* CsPbClF2 in P3m1: DFT-PBEsol lowest eigenvalue of the piezoelectric strain tensor d_3jk (field along polar axis 3) -1.3 pC/N, max. thickness-shear k² 11.5 %, maximum e31,f 0.55 C/m2, largest ratio of the squared effective piezoelectric coefficient e31,f to the absolute permittivity 2.2 GPa
* K3AgCl4 in R3m: DFT-r2SCAN lowest eigenvalue of the piezoelectric strain tensor d_3jk (field along polar axis 3) -4.3 pC/N, max. thickness-shear k² 3.0 %, maximum e31,f 0.17 C/m2, largest ratio of the squared effective piezoelectric coefficient e31,f to the absolute permittivity 0.7 GPa